First-principles data

trigonal Rb2Mn5O9 (space group P-3m1, trigonal); r2SCAN+U; net spin moment: 0.00 μ_B/atom
rhombohedral Mg3SbAs (space group R-3, rhombohedral); r2SCAN+rVV10; net spin moment: 0.00 μ_B/atom
cubic Mg2Pd (space group Fm-3m, cubic); DFT (PBE); net spin moment: 0.00 μ_B/atom
orthorhombic Co3Ni (space group Pmmn, orthorhombic); r2SCAN meta-GGA; net spin moment: 1.50 μ_B/atom
tetragonal SrPdGe3 (space group I4mm, tetragonal); r2SCAN meta-GGA; net spin moment: 0.00 μ_B/atom
tetragonal Fe5Pt3N (space group I-4m2, tetragonal); r2SCAN meta-GGA; net spin moment: 1.81 μ_B/atom
tetragonal Rb2CuSbBr6 (space group I4/m, tetragonal); HSEsol; net spin moment: 0.00 μ_B/atom
monoclinic Bi2CoTcO6 (space group P2_1/c, monoclinic); r2SCAN meta-GGA; net spin moment: 0.00 μ_B/atom
tetragonal BaRh2SnSb (space group I4mm, tetragonal); r2SCAN meta-GGA; net spin moment: 0.12 μ_B/atom
perovskite BaSnO3; HSE06 hybrid DFT; net spin moment: 0.00 μ_B/atom
CsRuBr6 (space group R-3m); r2SCAN+rVV10; net spin moment: 0.00 μ_B/atom
orthorhombic Cs2BaCaSb2 (space group Pccm, orthorhombic); r2SCAN+rVV10; net spin moment: 0.00 μ_B/atom
tetragonal La3Mn2Si2H4 (space group I4/mmm, tetragonal); r2SCAN meta-GGA; net spin moment: 0.00 μ_B/atom
hexagonal GdCoNi3B (space group P6/mmm, hexagonal); r2SCAN meta-GGA; net spin moment: 0.00 μ_B/atom
triclinic K2Zn2W3O12 (space group P1, triclinic); r2SCAN meta-GGA; net spin moment: 0.00 μ_B/atom
hexagonal LiLuGe (space group P6_3/mmc, hexagonal); r2SCAN meta-GGA; net spin moment: 0.00 μ_B/atom
rhombohedral U2O5 (space group R3m, rhombohedral); r2SCAN meta-GGA; net spin moment: 0.29 μ_B/atom
MgGa2Se4 (space group Pc); r2SCAN+D3; net spin moment: 0.00 μ_B/atom
TlLuF6 (space group P21/m); r2SCAN meta-GGA; net spin moment: 0.00 μ_B/atom
monoclinic RbPt4Tl (space group Cm, monoclinic); DFT-LDA; net spin moment: 0.00 μ_B/atom
Sr3Ru2O7 (space group I4/mmm); r2SCAN meta-GGA (remark: the magnetic order is undecided); net spin moment: 0.34 μ_B/atom
monoclinic NaB3O5 (space group P2_1, monoclinic); r2SCAN+rVV10; net spin moment: 0.00 μ_B/atom
tetragonal Mn4Fe5Co6Si5 (space group I-4, tetragonal); r2SCAN meta-GGA; net spin moment: 1.10 μ_B/atom
tetragonal Mn2CoZnC (space group P4/mmm, tetragonal); DFT (PBE); net spin moment: 0.00 μ_B/atom